First-principles data

MgY₂HfO₆ [No. 146], neutral antisite Y on the Hf sublattice (Y_Hf), 40-atom cell, from the pure elements / HSE06 hybrid DFT (remark: doubtful: it includes the strain energy of another functional's geometry) / formation energy E_f 4.21 eV
CuAsSe₂ [No. 33], (100) surface, 3.8 Å film / r2SCAN meta-GGA / electron affinity (EA) 4.49 eV
Ba2MgGe2O7 [P-421m] / HSE06 hybrid DFT / formation energy per atom -2.47 eV atom⁻¹
Ti₄CrAlN₂ [No. 187], (112̄0) surface, 5.9 Å film / DFT-LDA (remark: doubtful) / net spin moment 0.10 μB/atom